| Compound | Space group | System | Method | Remark | Work function [eV] |
|---|---|---|---|---|---|
| WPd4Au | Pmmm | (110) surface, 4.5 Å film | PBEsol | - | 5.1 |
| CuSn₃O₄ | - | atomically thin sheet | HSE06 | doubtful | 4.8 |
| Al₂Cu₂Ag | P4/mbm | (100) facet, thickness t = 10.7 Å | PBEsol+D3 | - | 4.5 |
| Sn₂Ca₄N | I4₁/amd | (001) facet, thickness t = 7.2 Å | HSEsol | - | 3.4 |
| Zn₃Ti₂Hf | P4/mmm | (101) facet, thickness t = 12.0 Å | HSE12 | doubtful | 3.8 |
| VW2GeSi5 | I4mm | (110) surface, 9.0 Å film | rMS-RPBEl | - | 4.2 |
| GaIn₄Te₃Se₂ | R3m | (010) facet, thickness t = 6.3 Å | PBEsol | - | 4.4 |
| TiTe₄ | P4/mcc | (110) facet, thickness t = 13.7 Å | mBEEF | - | 4.7 |